r²SCAN+rVV10 gives KAsS2 [Cc] a shear modulus of 11 GPa and a Young's modulus of 27 GPa.